Compound, Space group, System, Theory, Remark, RPA energy released on F2 uptake [eV per molecule]
Al4W, No. 8, reaction: uptake_F2, "the RPA on a reaction (on r2SCAN's orbitals, with some energies from r2SCAN)", from its rivals, 10.02